First-principles data

- VTi4Zr2N7 (space group Imm2): MACE-MPA-0 (machine-learned potential) Hill-averaged shear modulus GH 124.3 GPa, polycrystalline Young's modulus (Hill) 319.2 GPa, Poisson's ratio (Voigt–Reuss–Hill average) 0.284
- PdZrAs (space group P63/mmc), Zn_Pd, 1 in 12: HSE06 (remark: doubtful: it includes the strain energy of another functional's geometry) substitutional energy 1.76 eV
- Al5RuTaTi (space group P4/mmm), Ta_Al⁰ (next to 8 Al and 4 Ta), 32-atom cell, from the pure elements: MACE-MPA-0 (machine-learned potential) energy of formation 0.26 eV
- ordered RhAs0.5Sb0.5 (space group P21/c), (0 0 1) facet, 11.5 Å film: PBEsol surface energy γ 1.60 J/m²
- V2WSi6 (space group C222), (001) surface, 12.7 Å film: PBEsol electronic density of states near the Fermi level (within about 0.2 eV) 0.627 states/eV per atom, spin polarization around the Fermi energy -14.90 %, maximum local spin moment 0.655 Bohr magnetons
- In7NP6 (space group Imm2), Vac_In⁰ (site 4 of 4), 28-atom cell, from the pure elements: PET-OMat-S (machine-learned potential) energy of formation 3.77 eV
- ZrMnPt2 (space group P4/mmm), neutral Zr vacancy, 32-atom cell: r2SCAN mean outward displacement of first-shell atoms from the defect site -0.068 Å, maximum host-atom displacement 0.208 Å
- Pt2HfScSr (space group I-4m2), (1 0 0) facet, 9.1 Å film: r2SCAN electronic density of states near the Fermi level (within about 0.2 eV) 1.062 states/eV per atom
- In3AuTi4 (space group P4/mmm), (1 1 0) facet, 4.2 Å film: r2SCAN electronic density of states near the Fermi level (within about 0.2 eV) 1.709 states/eV per atom
- Sn4Mn6LaGe2 (space group P6/mmm), (10-11) facet, 12.2 Å film: r2SCAN (remark: doubtful) work function Φ 4.32 eV
- B2 GaCo (space group Pm-3m): PBEsol electronic density of states near the Fermi level (within about 0.4 eV) 0.625 states/eV per atom
- Mn4C (space group Pm-3m), Vac_Mn⁰ (14-fold site), 40-atom cell: r2SCAN+rVV10 electronic density of states near the Fermi level (within about 0.4 eV) 0.726 states/eV per atom, spin polarization around the Fermi energy -29.55 %, total magnetic moment per cell 97.09 Bohr magnetons, maximum local spin moment 4.128 Bohr magnetons
- YFe2Ga2C (space group P4/mmm), La substituting for Y, 1 in 4: r2SCAN substitutional energy 0.50 eV
- Hg7STe6 (space group I-4m2), Al_Hg (site 4 of 4), 1 in 14: r2SCAN lattice parameter a 4.595 Å, lattice parameter c 44.97 Å, mean dopant-site bond length (CN = 4) 2.657 Å, volume change per atom -0.384 %
- SnMgCs2 (space group Cmcm): vdW-DF (remark: doubtful: the gap is so narrow that the bands may be inverted) orientationally averaged effective hole mass (harmonic average) 0.885 m₀
- A15 Cr3Si, In_Cr, 1 in 24: rev-vdW-DF2 electronic density of states near the Fermi level (within about 0.4 eV) 0.764 states/eV per atom